{"compound": "Sr6Y2Al4O15", "space_group": "C2", "method": "DFT-r2SCAN", "highest phonon frequency ω_max [cm-1]": 928, "zone-center wavenumber νLO of the highest longitudinal mode [cm-1]": 928, "arithmetic mean of the phonon frequencies [cm-1]": 340, "Debye temperature from the mean phonon frequency [K]": 652, "widest gap in the phonon density of states [cm-1]": 126, "ZPE [meV atom⁻¹]": 63.2}